Calculated properties

crystal & functional & remark & segregation energy from the same defect in bulk RuAl (negative if bound) [eV] \\
\hline
diffusion of the substitutional Mg–Ru-vacancy pair along the Σ3 (112)[1$\bar{1}$0] STGB of CsCl-type RuAl & PBEsol & not checked against measurements & -0.98 \\